Formula, Symmetry, Case, Functional, Remark, Result
Ca6Ag16N, No. 229, "neutral C_i, 46-atom cell", r2SCAN meta-GGA, -, average DOS within approximately ±0.4 eV of the Fermi level 0.367 states/eV per atom
Ba2GaTe4, No. 11, "Bi_Te (site 2 of 3), 1 in 16", HSE06 hybrid DFT, "doubtful: the k-mesh, or the interpolation on it, may be too coarse", average DOS within approximately ±0.4 eV of the Fermi level 0.210 states/eV per atom
trigonal BaSi2, P-3m1, "neutral H interstitial, 27-atom cell", OFR2, doubtful, average DOS within approximately ±0.4 eV of the Fermi level 0.268 states/eV per atom
HfZrMoN3, No. 187, "Ti_Zr (site 1 of 2), 1 in 8", DFT (PBEsol), -, average DOS within approximately ±0.4 eV of the Fermi level 0.533 states/eV per atom
Mg3Co4Si4, No. 217, -, HSE06 hybrid DFT, -, average DOS within approximately ±0.4 eV of the Fermi level 0.293 states/eV per atom
Ca3PdAl3Ge2, No. 157, -, vdW-DF-cx, -, average DOS within approximately ±0.4 eV of the Fermi level 0.378 states/eV per atom
CaRhN, No. 131, "neutral C_i, 24-atom cell", r2SCAN meta-GGA, -, average DOS within approximately ±0.4 eV of the Fermi level 0.397 states/eV per atom
MnFe9Co2, P4/mmm, "neutral Fe vacancy (site 4 of 4), 24-atom cell", DFT (PBEsol), -, average DOS within approximately ±0.4 eV of the Fermi level 1.062 states/eV per atom; spin polarization around the Fermi energy 13.41 %; total spin moment per cell 47.1 μB; largest atomic spin magnetic moment 2.555 μB
L12 PtNi3, No. 221, "Ir_Pt, 1 in 8", r2SCAN+rVV10, "doubtful: the cells may be in different spin or electronic states, so their differences needn't come from the stated change", average DOS within approximately ±0.4 eV of the Fermi level 1.101 states/eV per atom; spin polarization around the Fermi energy -66.46 %; total spin moment per cell 23.59 μB; largest atomic spin magnetic moment 0.895 μB
2H-NbS2, P63/mmc, -, HSE06+D3(BJ), -, average DOS within approximately ±0.4 eV of the Fermi level 0.628 states/eV per atom
MgCu5, No. 191, -, HSE06 hybrid DFT, -, average DOS within approximately ±0.4 eV of the Fermi level 0.267 states/eV per atom
Sr2PtZn7, No. 115, -, WC, -, average DOS within approximately ±0.4 eV of the Fermi level 0.468 states/eV per atom